DFT results

Q: What does DFT (r2SCAN) give for the In6Li5Pd4Rh(111) surface (space group #216)?
A: The adsorption energy of intact CH4 (r²SCAN) is -0.11 eV.

Q: What does hybrid DFT (HSE06) give for Ag3LuS6Sb2 (space group #148)?
A: The calculated band gap is 2.02 eV.

Task: estimate the DFT (r2SCAN) result for LiNaTe (space group #62).
Answer: conduction-band density of states effective mass 0.24 m_e, valence-band DOS effective mass 1.29 m_e, average effective mass of holes with the r²SCAN functional 0.85 m_e, minimum energy separation to the next conduction band for states near the CBM 0.61 eV, lightest principal electron mass 0.24 m_e and m*e along the heaviest axis 0.24 m_e

Q: What does r2SCAN+rVV10 give for a neutral missing Te atom (V_Te) in CdMgSb2Sr3Te2 (space group #160) (tellurium chemical potential at its upper limit)?
A: The formation enthalpy is 4.67 eV.

Task: estimate the r2SCAN+rVV10 result for CrV5F24 (space group P-1) (remark: the magnetic order is undecided).
Answer: largest atom-resolved magnetic moment 1.61 Bohr magnetons, saturation magnetic polarisation Js 0.10 T and E(lowest non-FM order) − E(FM) -4 meV per magnetic atom

Task: estimate the DFT (r2SCAN) result for CuHgTeBr (space group Pmma).
Answer: D_calc 6.77 g/cm³, signed distance to the hull of all other phases (positive above) 39 meV/atom and atomisation energy per atom 2.28 eV atom⁻¹

Q: What does DFT (r2SCAN) give for AsLaORh (space group #129) (remark: the magnetic order is undecided)?
A: The total magnetic moment per atom is 0.07 μB per atom.

Q: What does DFT (r2SCAN) give for He at an interstitial site (He_i) in C2HfTa2 (space group #71)?
A: The net spin moment change of the simulation cell after inserting one helium atom is 0.00 Bohr magnetons.

Task: estimate the r2SCAN+rVV10 result for the (0001) surface of ZrBe2 (space group P6/mmm).
Answer: surface energy per unit area 2.43 J/m²

Q: What does r2SCAN+U give for MnTi3O8 (space group C2/m)?
A: The elastic shear modulus is 45 GPa and the E-modulus is 121 GPa.

Task: estimate the DFT (r2SCAN) result for Be2N2Ti (space group #194).
Answer: total magnetic moment per atom 0.00 μB per atom

Task: estimate the r2SCAN+rVV10 result for the Ir2Pb3Te3(3-1-24) surface (space group #148).
Answer: surface energy per unit area 0.97 J/m²